First-principles data

We ran RPBE on Cl GB diffusion in fcc Rh (along the Σ7 (321)[-111] symmetric tilt GB) (remark: the same calculation in r2SCAN missed its lab check) and found that its segregation energy from its most stable site in bulk Rh (negative if bound) is -1.45 eV.